DFT results

Ta on La's site in LaTa3O9 [Pnma] was studied in r2SCAN with HSE06 band edges (remark: further charges may be stable), where its unpaired electrons (charge +2) equals 0.00, its unpaired electrons (charge +1) equals 1 and its unpaired electrons (charge -4) equals 0.00. Within r2SCAN, Ru as a dilute alloying solute in YPd2Ge2 [No. 139] (remark: it replaces Pd; with a chemical potential of -0.97 eV for the replaced atom) is found to have a heat of solution from its element of -0.47 eV. The Sr_{i} defect in Sr2TaN3 [No. 15] was studied in HSE06 (remark: further charges may be stable), where its transition level above valence band (+2/+1) equals 2.46 eV, its transition level below conduction band (+2/+1) equals 1.06 eV, its transition level above valence band (+1/0) equals 2.72 eV and its transition level below conduction band (+1/0) equals 0.80 eV. Within r2SCAN, a Mg2Ti3O8(31-1) slab [No. 12] (outermost layer O, subsurface O and TiO, from the bulk band edges) is found to have an ionization potential of 7.3 eV.